According to PBEsol, the band of the rock of CH3 bonded to Ga (3 modes per cell) at the reacting site after the step O-H* + GaMe3 → O-GaMe2* + CH4 on α-cristobalite SiO2(101) with 4.9 single silanols per nm² (1.6 nm² cell) (remark: not checked against measurements; the product may have lower forms) has an infrared intensity (per cell, field normal to the surface) of 54 km/mol.